{"formula": "2H-molybdenum disulphide", "case": "C_S, total spin moment of 0 μB in the 0 charge state and 1 μB in the -1 charge state", "xc": "HISS", "remark": "from an extrapolated curve; such barriers missed their lab check, and real ones can be far lower", "classical e⁻ capture barrier (CCD curve crossing, q_initial = 0) [eV]": 0.01}
{"formula": "cubic Al3 Ga1 P4", "sg": "P-43m", "case": "Ca_Ga, ordered alloy, elemental reference states for all atomic chemical potentials", "xc": "r²SCAN with HSE06 band edges", "remark": "not converged with the cell's size; not checked against measurements", "formation energy ΔEf with the Fermi level at the center of the bandgap [eV]": 0.55, "favoured charge state with the Fermi energy at the middle of the band gap [e]": -1}
{"formula": "ZB GaN containing 12.5% zinc and 12.5% germanium (cation basis)", "case": "zero external stress, random alloy modelled by one Ga36Zn6Ge6N48 SQS", "xc": "DFT-LDA", "remark": "not checked against measurements", "a-axis lattice parameter [Å]": 4.459}
{"formula": "Cl on O's site in amorphous Ga2O3", "case": "at an O site originally bonded to Ga at 1.81 Å, Ga at 1.89 Å, Ga at 1.90 Å", "xc": "HSE06 (relaxed in HSE06)", "remark": "a learned potential made the glass; not checked against measurements; one site in one model; one of its charges may have a lower form; the ion has left its site, so it's more like an interstitial near a neutral vacancy; includes a lasting rearrangement of the glass", "(1-/1+) defect level below the bottom of the conduction band [eV]": 0.24}
{"formula": "cubic trinickel aluminide", "sg": "Pm-3m", "case": "I bound to the Ni vacancy", "xc": "RPBE on rescaled r²SCAN geometries", "remark": "not checked against measurements; run without spin, though r2SCAN would give the crystal moments; the lowest interstitial has a host atom off its site, which may take a high barrier to reach; in the undisturbed crystal it would dissolve less, bind to vacancies much more strongly and perhaps move faster; the small cell strains the interstitial, raising its energy", "log₁₀(N_vac/N_host) for a trapped I fraction of 0.5 at T = 100 °C": -60.2, "log₁₀(N_vac/N_host) for a trapped I fraction of 0.5 at T = 400 °C": -33.0, "log₁₀(N_vac/N_host) for a trapped I fraction of 0.5 at T = 800 °C": -20.4}
{"formula": "SiH3Cl* → SiH2Cl* + H* on the Si-terminated tetragonal WSi2(112) surface with 4.0 N(CH3)2/nm² preadsorbed", "case": "supercell area of 1.24 nm²", "xc": "RPBE//rev-vdW-DF2", "remark": "not checked against measurements", "ΔE of reaction with adsorbates at infinite separation [eV]": -0.09}
{"formula": "Rh(CH2CHCH2)3 on the (111) surface of rhodium precovered with 5.7 NH species per nm²", "case": "supercell area of 1.57 nm²", "xc": "optB88-vdW//rev-vdW-DF2", "remark": "the same calculation in rev-vdW-DF2 missed its lab check on clean surfaces; an adsorbed state may be short-lived; it may split as it lands; it binds differently on the clean surface", "coverage-induced change in adsorption energy from the clean surface (positive if weaker) [eV]": 0.88}
{"formula": "bare monoclinic ZrO2(-111)", "case": "surface Zr atom (bonded to 6 O, and to O of the adsorbate; 1.4 Å below the adsorbate-free surface's top heavy atom; one of 3 alike) beside intact adsorbed W(CO)6, coverage 0.75 per nm²", "xc": "PBEsol ΔSCF on r²SCAN+rVV10 geometries", "remark": "its lab check passed, but had no case like this; less sure, as electrons probably drifted into a level that the hole pulls down; less sure for a transition metal in a compound", "ΔEB(Zr 3d5/2) relative to the substrate line [eV]": 0.00}
{"formula": "an extra Mo atom in amorphous SiOₓ with x = 1.75", "case": "charge +2, mean over cells' lowest sites", "xc": "r2SCAN meta-GGA", "remark": "the glass is a bond-switching model", "net magnetic moment (spin) [μB]": 4}
{"formula": "bare Mo(110)", "case": "one impact of a neutral 25 eV Kr atom, incident along the normal, on a line that passes 0.87 Å from Mo at the top and 0.84 Å from Mo 2.1 Å below the top, slab at 0 K, depths below the host's highest atom, negative above it", "xc": "r²SCAN molecular dynamics", "remark": "one trajectory, not a mean", "kinetic energy of the substrate at t = 249.3 fs [eV]": 8.36, "kinetic energy of the substrate at t = 375.3 fs [eV]": 4.72}
{"formula": "In-Ga-Zn oxide (amorphous, 3:1:1 metal atomic ratio)", "case": "Ga atom (bonded to 4 O; 3.92 Å from the defect) at an O vacancy (charge 0; the missing O was bonded to 4 In; nearest metals In at 1.8 Å, In at 2.1 Å, In at 2.4 Å, In at 2.6 Å and In at 3.8 Å)", "xc": "r2SCAN meta-GGA", "remark": "not checked against measurements; a learned potential made the glass; with the core hole its sign may differ", "initial-state contribution to the Ga 1s binding energy shift from the average over Ga atoms in the defect-free film [eV]": 0.46, "initial-state Ga 1s core-level binding energy shift relative to the same atom in the defect-free structure [eV]": 0.09}
{"formula": "2H-MoTe2 (P63/mmc) doped on the Te site to O/(O + Te) = 6.25% (1.6×10²¹ cm⁻³)", "case": "periodically doped bulk layered solid, neutral dopants, cell held at the pristine r2SCAN+rVV10 size and shape, no spin-orbit interaction", "xc": "r²SCAN on r²SCAN+rVV10 geometries", "remark": "not checked against measurements", "calculated mean energy of the in-gap impurity band above the valence band maximum [eV]": 0.53, "calculated minimum energy E_min of the impurity-derived gap states (vs. VBM) [eV]": 0.22, "calculated highest energy of the in-gap dopant band relative to the VB edge [eV]": 0.70, "fractional occupation of the impurity band in the band gap [%]": 0.0, "in-gap IB weight on O [%]": 0.0, "projection of the in-gap impurity band onto the atoms adjacent to O [%]": 76}
{"formula": "ferroelectric orthorhombic HfO2 (space group Pca21) with 1.56% of the anion sites occupied by N and 1.56% by H", "case": "Hf32O62NH cell at its equilibrium lattice parameters", "xc": "GGA-PBEsol", "remark": "not checked against measurements", "calculated electronic band gap (counting any defect levels) [eV]": 3.92}
{"formula": "an intermediate of the gas-phase addition CrO2Cl2 + NH3 → Cr(NH2O)(OH)Cl2", "case": "singlet, whose only reacting bonds are the old H-N and the new N-O", "xc": "ωB97M-V//ωB97X-D3(BJ)", "remark": "not checked against measurements; spin-contaminated", "H − H(separated reactants) at 298 K [kJ/mol]": -5.0}
{"formula": "Si2N2O", "sg": "Cmc21", "case": "interstitial Au, in the lowest form on its migration path", "xc": "HSE06 hybrid DFT", "remark": "not checked against measurements", "relaxation volume for q = +1, EF at the VBM [Å³]": 1.3, "ΔV_rel (q = +1, EF = EC) [Å³]": 10.6}
{"formula": "α-quartz SiO2", "sg": "P3221", "case": "Zr on Si's site next to a vacancy of O, net spin 0 μB at charge +2 and 1 μB at charge +1, in a metastable form at charge +2", "xc": "HISS", "remark": "one charge is never the lowest (negative U); such values missed their lab check", "vertical photoluminescence energy for electron capture at charge +2 [eV]": 3.50, "vertical photoionisation energy for electron release from charge state +1 [eV]": 8.91, "vertical emission energy for recombination of a valence band hole with the defect in charge state +1 [eV]": 0.07, "vertical hole photoionization energy of the defect in charge state +2 [eV]": 5.48}